DFT results

Within r2SCAN+rVV10, the reaction O-[C3H9Si]* + HfCpCl3 → O-Hf(C5H5)Cl2* + [C3H9Si]Cl (HfCpCl3 = trichloro(cyclopentadienyl)hafnium) at a full inhibitor layer of (dimethylamino)trimethylsilane (bound by SiMe3(NMe2) + H* → SiC3H9* + C2H7N; 2.8 per nm²), less one molecule per cell, on amorphous SiO₂ with 4.1×10¹⁴ OH/cm² (lateral cell area: 1.45 nm²) (remark: one patch of a glass that a learned potential made; the slab has a lower form) is found to have a reacting Si–Cl bond distance at the saddle point of 2.47 Å, a reacting Hf–O bond distance at the saddle point of 2.26 Å, a reacting Si–O bond distance at the saddle point of 2.27 Å and a reacting Hf–Cl bond distance at the saddle point of 2.48 Å.